{"formula": "LiVO3", "sg": "#9", "observed": "LiVO3 (C2/c): static permittivity = 20 (single crystal, along Z)", "xc": "r2SCAN", "static relative permittivity": 5}